Formula; Symmetry; Functional; Result
monoclinic phosphorus(III) oxide; No. 11; r2SCAN+rVV10; "electron density of states mass 2.7 m_e; effective density of conduction states at 300 K 1.1e+20 per cm³; distance to the next conduction band 0.10 eV; hole mass 5.1 m_e; hole density of states mass 9.5 m_e; effective density of valence states at 300 K 7.4e+20 per cm³"
tetragonal Fe1 In1 O6 Te1; No. 102; r2SCAN+U; "electron density of states mass 1.0 m_e; effective density of conduction states at 300 K 2.5e+19 per cm³; distance to the next conduction band of its spin 0.04 eV; hole mass 2.0 m_e; hole density of states mass 1.9 m_e; effective density of valence states at 300 K 6.4e+19 per cm³"